Within r2SCAN+rVV10, R-3m CdCl2(0001) with a Pnma NiSi(011) overlayer, fit 2 (remark: this method failed a lab check: work of separation) is found to have a work of separation of 0.229 J/m².

Within r2SCAN+rVV10, Re(0001) deposited on SrMoO4(112) (remark: this method failed a lab check: a work of adhesion's change between two substrates) is found to have a work of separation of 1.01 J/m², an adhesion work (no more than twice the surface energy of the metal) of 1.01 J/m² and an equilibrium contact angle of 133 deg.

R-3c InF3(11-20) contacted by Im-3m Ta(100) was studied in r2SCAN+rVV10 with HSE06 band edges (remark: this method failed a lab check: a barrier's change between two metals on one substrate), where its E_c − E_F at the interface equals 0.811 eV and its E_F − E_v at the interface equals 5.63 eV.

P6_3/mmc WSe2(0001) with a R-3m NiCl2(0001) overlayer was studied in r2SCAN+rVV10, where its work of separation equals 0.315 J/m², its smallest cross-interface atomic separation equals 3.75 Å and its interface dipole Δ equals 0.000453 eV.

Within r2SCAN+rVV10, Pd(001) deposited on ZnGa2O4(001) (remark: this method failed a lab check: a work of adhesion's change between two substrates) is found to have a work of separation of 1.46 J/m², an adhesion work (no more than twice the surface energy of the metal) of 1.46 J/m² and an equilibrium contact angle of 108 deg.

Within r2SCAN+rVV10, C2/c Li3TaO4(001) with an I-43m Li3NbO4(100) overlayer is found to have a work of separation of 1.90 J/m², a smallest cross-interface atomic separation of 1.94 Å and an interface dipole Δ of -0.458 eV.

Within r2SCAN+rVV10, Cr(110) deposited on Ta-terminated tungsten carbide-type TaN(10−11) is found to have a work of separation of 4.41 J/m², an adhesion work (no more than twice the surface energy of the metal) of 4.41 J/m², an equilibrium contact angle of 66.1 deg and an equilibrium interfacial distance d_0 of 2.38 Å.

Fm-3m CdF2(111) on R-3m KLuS2(0001) was studied in r2SCAN+rVV10, where its work of separation equals 0.440 J/m², its smallest cross-interface atomic separation equals 2.79 Å and its interface dipole Δ equals 2.47 eV.

Fd-3m ZnGa2O4(100) with an I-42d ZnSnP2(100) overlayer was studied in r2SCAN+rVV10, where its smallest cross-interface atomic separation equals 1.90 Å.

Within r²SCAN, NbN (space group P-62m) is found to have a net spin moment of 0.00 μB per atom.

Within r2SCAN+rVV10 with HSE06 band edges, ZrSSe on PtTe2 (remark: unreliable, as it has next to no gap; this method failed a lab check: barrier for holes) is found to have a valence-band offset (PtTe2 minus ZrSSe) of 1.40 eV.

Mo(110) deposited on Al-terminated LiAlO2(101) was studied in r2SCAN+rVV10 (remark: this method failed a lab check: a work of adhesion's change between two substrates), where its work of separation equals 2.14 J/m², its adhesion work (no more than twice the surface energy of the metal) equals 2.14 J/m² and its equilibrium contact angle equals 111 deg.

Bi2In2O7 (space group #227) was studied in r²SCAN, where its ε_misfit (best symmetry-preserving match, cubic LaAlO3(001)) equals 0.50 %, its smallest coincidence cell area on a cubic LaAlO3(001) substrate with at most 2% lattice mismatch equals 57 Å², its epitaxial strain on cubic LaAlO3(001) (best simple lattice match that preserves symmetry) equals 0.50 % and its misfit strain for the best simple match to cubic LaAlO3(001) equals 0.5 %.

Within r2SCAN+rVV10 with HSE06 band edges, P4_12_12 SiO2(001)/Pca2_1 HfO2(110), fit 2 is found to have a valence-band offset (SiO2 minus HfO2) of 0.168 eV and a conduction-band offset (SiO2 minus HfO2) of 1.68 eV.

Within r²SCAN, Al3YZr8 (space group #123) is found to have a net spin moment of 0.00 μB per atom.

Within r²SCAN, AlNiTa (space group #63) is found to have an incompressibility of 202 GPa.